Computed values

Q: What does PBEsol give for Cl1 F3 Pd1 Rb2 (#38) (remark: doubtful)?
A: The harmonic mean of the directional hole effective masses is 2.131 m0.

Q: What does MACE-MPA-0 (machine-learned potential) give for Ti8CoPd3 (P4/mmm)?
A: The single-crystal elastic constant C44 is 73.88 GPa, the ν_VRH is 0.355, the longitudinal wave velocity of the polycrystalline aggregate is 5.835 km/s, the v_t (polycrystal) is 2.769 km/s and the Θ_D (elastic) is 371.2 K.

Q: What does rVV10 give for C₇H₇ClO₄ (#2) (+3% isotropic strain within the (010) plane) (remark: doubtful)?
A: The harmonic mean of the directional hole effective masses is 5.026 m0.

Task: estimate the r²SCAN result for B2 Ge1 Mg1 N4 (#121) (remark: doubtful).
Answer: harmonic mean of the directional hole effective masses 0.684 m0

Task: estimate the HSE06 result for FePd3Ag (Cmcm).
Answer: electronic density of states near the Fermi level (within about 0.2 eV) 0.305 states/eV per atom, electron spin polarization in an energy window around E_F -38.23 % and highest spin moment of any atom 3.783 Bohr magnetons

Task: estimate the AM05+U result for Cs2 Li2 Ni1 Pd1 Se4 (#25).
Answer: CBM effective mass 0.65 m0

Q: What does vdW-DF2 give for Co2 Ni2 Pd1 Pt5 (#10)?
A: The magnetization M is 0.67 μ_B/atom.

Q: What does MS2 give for GaAlPAs (Pmm2) (-3% biaxial strain in the (001) plane)?
A: The volume per atom is 21.0 Å³/atom.

Q: What does HSE06 give for Mo1 Ni1 Ti2 (#123)?
A: The volume per atom is 14.6 Å³/atom.

Q: What does PBEsol give for Mg2Cd2S3Te (R3m)?
A: The single-crystal elastic constant C33 is 85.03 GPa, the single-crystal elastic constant C44 is 12.06 GPa, the ν_VRH is 0.363, the longitudinal wave velocity of the polycrystalline aggregate is 4.294 km/s, the v_t (polycrystal) is 1.989 km/s and the Θ_D (elastic) is 224.8 K.

Q: What does HSE06+D3 give for S (#15)?
A: The minimum first-shell distance around S is 1.970 Å and the longest S bond length in the first coordination shell is 2.142 Å.

Task: estimate the r²SCAN result for As1 Ge2 Mg2 P3 (#5).
Answer: lattice constant a 12.17 Å, lattice parameter b 5.794 Å, c lattice constant 5.833 Å, crystallographic density D_x 3.312 g/cm3 and average nearest-neighbor distance ⟨d_NN⟩ 2.396 Å

Task: estimate the r2SCAN+D3(BJ) result for Ga1 In3 S1 Se3 (#160).
Answer: volume per atom 27.5 Å³/atom

Q: What does r²SCAN give for Ti8SiC3 (R-3m)?
A: The optical reflectivity at a wavelength of 589 nm is 48.56 %, the refractive index n (λ = 589 nm) is 2.867, the refractive index n (λ = 193 nm) is 1.585 and the k (193 nm) is 2.403.

Task: estimate the r²SCAN result for Nb3In (Pm-3n).
Answer: electronic density of states near the Fermi level (within about 0.2 eV) 1.481 states/eV per atom

Task: estimate the rMS-RPBEl result for Ga1 La1 Zn1 (#46) (remark: doubtful: it includes the strain energy of another functional's geometry).
Answer: E − E(Imm2) 6.47 meV atom⁻¹